reaction SbO$_{2}$Br(g) + e⁻ → SbO$_{2}$⁺(g) + Br⁻(g) + e⁻ | CCSD(T)//ωB97X-D3(BJ) (remark: not checked against measurements; a ground state's spin is unsure) | thermochemical threshold energy at 0 K: 9.13 eV
gas-phase dissociative ionization e⁻ + CF2=CFCH=CH2 → CH2CCFCF2 + H⁺ + 2 e⁻, parent molecule: 1,1,2-trifluoro-1,3-butadiene | r2SCAN-D4//ωB97X-D3(BJ) | thermochemical threshold energy at 0 K: 17.81 eV
gas-phase dissociative ionization e⁻ + Al(CH2tBu)Cl2 → AlCl2⁺ + CH2tBu + 2 e⁻ | r2SCAN-D4//ωB97X-D3(BJ) (remark: not checked against measurements) | thermochemical threshold energy at 0 K: 11.09 eV
fragmentation of a free HfBr molecule into atomic hafnium and the Br⁻ anion upon electron capture | CCSD(T)//ωB97X-D3(BJ) (remark: not checked against measurements; an atom's spin-orbit lowering may be too small) | thermochemical threshold energy at 0 K: 1.12 eV
P(O)H + O⁻ channel of DEA to gaseous PO$_{2}$H | ωB97M-V//ωB97X-D3(BJ) (remark: not checked against measurements) | thermochemical threshold energy at 0 K: 4.25 eV
the gas-phase dissociative electron attachment e⁻ + Ta(NtBu)(OH)2 → Ta(OH)2 + NtBu⁻ | ωB97M-V//ωB97X-D3(BJ) (remark: not checked against measurements; a ground state's spin is unsure) | thermochemical threshold energy at 0 K: 5.28 eV
gas-phase electron-impact dissociative ionization WO(NH$_{2}$)$_{2}$ + e⁻ → NH$_{2}$⁺ + WO(NH$_{2}$) + 2e⁻ | r2SCAN-D4//ωB97X-D3(BJ) (remark: not checked against measurements) | thermochemical threshold energy at 0 K: 15.51 eV
gas-phase reaction e + ZnF(NH$_{2}$) → Zn(NH$_{2}$) + F⁺ + 2e | B2GP-PLYP-D3(BJ)//ωB97X-D3(BJ) (remark: not checked against measurements) | thermochemical threshold energy at 0 K: 22.74 eV